DFT results

Within r²SCAN, CrB-type YSi ((100)-plane biaxial strain: +1.5%) is found to have a N(E) within ~0.2 eV of EF of 0.503 states/eV per atom, an average Fermi velocity of 4.613 10⁵ m/s, a strain energy per atom of 5.710 meV per atom and a mean in-plane stress (negative in compression) of 2.683 GPa.